First-principles data

zinc iron chromium sulfide (ZnFeCr4S8) (space group F-43m, No. 216) by PBEsol (remark: not the ground state) => E_form -0.65 eV per atom